DFT results

compound; case; functional; N-Si bond length in the transition state (breaking bond) [Å]; abs(ν_imag) at the TS, rigid slab [cm-1]; total net Bader charge of the adsorbed species in the TS geometry [e]; zero-point vibrational energy correction to the forward reaction barrier [eV]
surface reaction SiBrN(CH3)2* → N(CH3)2* + SiBr* on the Si termination of HfSi(210) indexed with b < c < a; -; rev-vdW-DF2; 2.82; 77; -0.90; -0.05
the reaction SiH3N(CH3)2* → N(CH3)2* + SiH3* on Ni-terminated δ-Ni2Si(100) (axes b < a < c) precovered with 22.9 Ni per nm²; 1.05 nm² cell; rev-vdW-DF2; 2.90; 158; 0.19; -0.20